[PBE with spin-orbit coupling, by independent particles and with the shift to HSE06's gap] trigonal BiTeI in P3m1, gap: HSE06, wavelength: 589, thickness: 500: high-frequency dielectric constant in the independent-particle approximation with spin-orbit coupling = 16.09